{"formula": "tetragonal Ba₂WS₅", "sg": "No. 107", "case": "conduction electrons", "xc": "HSE06 + spin-orbit coupling", "absolute Seebeck coefficient S(T = 900 K) at doping level N = 1e+18 cm⁻³ [μV/K]": -641, "absolute Seebeck coefficient S(T = 900 K) at doping level N = 1e+19 cm⁻³ [μV/K]": -453, "absolute Seebeck coefficient S(T = 900 K) at doping level N = 1e+20 cm⁻³ [μV/K]": -260, "absolute Seebeck coefficient S(T = 900 K) at doping level N = 1e+21 cm⁻³ [μV/K]": -99}
{"formula": "tetragonal LaAg₅F₈", "sg": "No. 119", "case": "mobile holes (h⁺)", "xc": "HSE06 + spin-orbit coupling", "remark": "The holes are so heavy that they may hop rather than move in bands, which the calculation assumes", "absolute Seebeck coefficient S(T = 900 K) at doping level N = 1e+18 cm⁻³ [μV/K]": 834, "absolute Seebeck coefficient S(T = 900 K) at doping level N = 1e+19 cm⁻³ [μV/K]": 635, "absolute Seebeck coefficient S(T = 900 K) at doping level N = 1e+20 cm⁻³ [μV/K]": 437, "absolute Seebeck coefficient S(T = 900 K) at doping level N = 1e+21 cm⁻³ [μV/K]": 238}